Computed values

Crystal, System, Theory, Remark, Result
glassy InGaZnO4, "Zn atom (bonded to 3 O and 1 H; to 4 O without the defect; 1.67 Å from the defect) at an O vacancy holding one H (charge +1; as H on metal; the missing O was bonded to 2 Ga and 1 Zn; nearest metals Zn at 2.2 Å, Ga at 2.2 Å, Ga at 2.4 Å, Zn at 2.8 Å and Ga at 3.2 Å)", r²SCAN, "not checked against measurements; a learned potential made the glass; without the cell's charged background, about 0.2 eV higher per unit of positive charge; with the core hole its sign may differ", initial-state Zn 1s binding energy relative to the average for zinc in the defect-free film 0.24 eV; initial-state Zn 1s core-level binding energy shift relative to the same atom in the defect-free structure 0.06 eV
"gallium zinc oxide (amorphous, 1 Ga per 2 Zn)", "Zn atom (bonded to 4 O; 3.42 Å from the defect) at an O vacancy (charge +2; the missing O was bonded to 4 Zn; nearest metals Zn at 2.2 Å, Zn at 2.6 Å, Zn at 3.0 Å, Ga at 3.1 Å and Zn at 3.2 Å)", r²SCAN, "not checked against measurements; a learned potential made the glass; without the cell's charged background, about 0.2 eV higher per unit of positive charge; with the core hole its sign may differ", initial-state Zn 1s binding energy relative to the average for zinc in the defect-free film -0.10 eV; initial-state Zn 1s core-level binding energy shift relative to the same atom in the defect-free structure -0.05 eV
amorphous InGaZnO_x (In/Ga/Zn molar ratio 4/2/3), "Zn atom (bonded to 4 O; 3.35 Å from the defect) at interstitial H (charge -1; as H on metal; nearest metals In at 1.7 Å, In at 2.4 Å, In at 3.1 Å, Zn at 3.3 Å and Zn at 3.6 Å)", r²SCAN, "not checked against measurements; a learned potential made the glass; usually not the lowest form at this charge; without the cell's charged background, about 0.2 eV higher per unit of positive charge; with the core hole its sign may differ", initial-state Zn 1s binding energy relative to the average for zinc in the defect-free film -0.29 eV; initial-state Zn 1s core-level binding energy shift relative to the same atom in the defect-free structure -0.10 eV
"indium zinc oxide (amorphous, 1 In per 1 Zn)", "Zn atom (bonded to 4 O; 2.05 Å from the defect) at an O vacancy (charge +2; the missing O was bonded to 2 In and 2 Zn; nearest metals Zn at 2.1 Å, In at 2.3 Å, In at 2.5 Å, Zn at 3.0 Å and Zn at 3.1 Å)", r²SCAN, "not checked against measurements; a learned potential made the glass; without the cell's charged background, about 0.2 eV higher per unit of positive charge; with the core hole its sign may differ", initial-state Zn 1s binding energy relative to the average for zinc in the defect-free film -0.16 eV; initial-state Zn 1s core-level binding energy shift relative to the same atom in the defect-free structure -0.06 eV
amorphous In-Ga-Zn oxide (In:Ga:Zn = 1:3:6), "Zn atom (bonded to 4 O; 3.75 Å from the defect) at an O vacancy (charge +2; the missing O was bonded to 4 Zn; nearest metals Zn at 2.2 Å, Zn at 2.3 Å, Zn at 2.5 Å, Zn at 2.6 Å and Zn at 2.7 Å)", r²SCAN, "not checked against measurements; a learned potential made the glass; without the cell's charged background, about 0.2 eV higher per unit of positive charge; with the core hole its sign may differ", initial-state Zn 1s binding energy relative to the average for zinc in the defect-free film 0.38 eV; initial-state Zn 1s core-level binding energy shift relative to the same atom in the defect-free structure 0.37 eV
amorphous In-Ga-Zn oxide (In:Ga:Zn = 2:1:1), "Zn atom (neighbours O at 1.87, 1.93, 2.07 and 2.10 Å; nearest metal In at 3.02 Å), defect-free, quenched sample 5", r²SCAN, not checked against measurements; a learned potential made the glass, initial-state Zn 1s binding energy relative to the average for zinc in the defect-free film 0.01 eV
amorphous InGaZnO_x (In/Ga/Zn molar ratio 2/1/2), "Zn atom (bonded to 4 O; 3.11 Å from the defect) at interstitial H (charge +1; as a hydroxyl; nearest metals In at 2.5 Å, Zn at 2.7 Å, In at 2.8 Å, Ga at 2.9 Å and In at 3.1 Å)", r²SCAN, "not checked against measurements; a learned potential made the glass; without the cell's charged background, about 0.2 eV higher per unit of positive charge; with the core hole its sign may differ", initial-state Zn 1s binding energy relative to the average for zinc in the defect-free film 0.11 eV; initial-state Zn 1s core-level binding energy shift relative to the same atom in the defect-free structure 0.08 eV
"indium zinc oxide (amorphous, 1 In per 3 Zn)", "Zn atom (with a share of the trapped electrons; neighbours O at 1.92 and 1.94 Å; nearest metal Zn at 2.39 Å; 1.74 Å from the defect) at an O vacancy holding one H (charge -1; as H on metal; the missing O was bonded to 1 In and 3 Zn; nearest metals Zn at 1.5 Å, Zn at 1.7 Å, Zn at 1.8 Å, Zn at 2.6 Å and Zn at 2.9 Å)", r²SCAN, "not checked against measurements; a learned potential made the glass; metals trap two of the electrons, and in HSE06 such forms are almost never as stable as charge +1; without the cell's charged background, about 0.2 eV higher per unit of positive charge; with the core hole its sign may differ", initial-state Zn 1s binding energy relative to the average for zinc in the defect-free film 1.28 eV; initial-state Zn 1s core-level binding energy shift relative to the same atom in the defect-free structure 1.35 eV
amorphous InGaZnO_x (In/Ga/Zn molar ratio 3/1/2), "Zn atom (bonded to 4 O; 3.83 Å from the defect) at an O vacancy holding two H (charge 0; as two H on metals; the missing O was bonded to 1 In, 1 Ga and 2 Zn; nearest metals Zn at 1.9 Å, Ga at 1.9 Å, Zn at 2.2 Å, In at 2.8 Å and Ga at 3.4 Å)", r²SCAN, not checked against measurements; a learned potential made the glass; with the core hole its sign may differ, initial-state Zn 1s binding energy relative to the average for zinc in the defect-free film -0.04 eV; initial-state Zn 1s core-level binding energy shift relative to the same atom in the defect-free structure -0.15 eV
amorphous In-Ga-Zn oxide (In:Ga:Zn = 1:1:2), "Zn atom (bonded to 4 O; 2.48 Å from the defect) at interstitial H (charge -1; as a hydroxyl; nearest metals Ga at 2.3 Å, Zn at 2.4 Å, Zn at 2.5 Å, Zn at 2.5 Å and In at 3.1 Å)", r²SCAN, "not checked against measurements; a learned potential made the glass; it may ionize in a larger cell; metals trap two of the electrons, and in HSE06 such forms are almost never as stable as charge +1; without the cell's charged background, about 0.2 eV higher per unit of positive charge; with the core hole its sign may differ", initial-state Zn 1s binding energy relative to the average for zinc in the defect-free film 0.02 eV; initial-state Zn 1s core-level binding energy shift relative to the same atom in the defect-free structure 0.55 eV
amorphous In-Ga-Zn oxide (In:Ga:Zn = 5:1:6), "Zn atom (bonded to 4 O; 3.96 Å from the defect) at an O vacancy (charge 0; the missing O was bonded to 1 In, 1 Ga and 1 Zn; nearest metals Ga at 1.5 Å, Zn at 1.7 Å, In at 2.4 Å, Zn at 3.2 Å and In at 3.7 Å)", r²SCAN, not checked against measurements; a learned potential made the glass; with the core hole its sign may differ, initial-state Zn 1s binding energy relative to the average for zinc in the defect-free film -0.06 eV; initial-state Zn 1s core-level binding energy shift relative to the same atom in the defect-free structure -0.21 eV
amorphous InGaZnO_x (In/Ga/Zn molar ratio 1/3/2), "Zn atom (bonded to 5 O; 3.39 Å from the defect) at an O vacancy (charge 0; the missing O was bonded to 1 In and 3 Ga; nearest metals Ga at 1.4 Å, Ga at 1.5 Å, Ga at 2.4 Å, In at 2.4 Å and Ga at 3.2 Å)", r²SCAN, not checked against measurements; a learned potential made the glass; with the core hole its sign may differ, initial-state Zn 1s binding energy relative to the average for zinc in the defect-free film 0.16 eV; initial-state Zn 1s core-level binding energy shift relative to the same atom in the defect-free structure 0.01 eV